First-principles data

compound & space group & theory & average volume per atom [Å³/atom] \\
\hline
C$_{5}$H$_{8}$NO$_{3}$PTe & P2$_{1}$/c & rVV10 & 11.6 \\